Calculated properties

r²SCAN predicts that LaZn₄ (Cmcm) has a near-Fermi-level density of states (DOS, window half-width ≈ 0.4 eV) of 0.559 states/eV per atom.